First-principles data

When the (110) surface of Ni2ZnGa (P4/mmm) (10.1 Å film) is calculated with DFT (PBEsol), the mean NN distance is 2.432 Å, the slab thickness between the outermost nuclei is 8.508 Å and the minimum interatomic distance is 2.363 Å.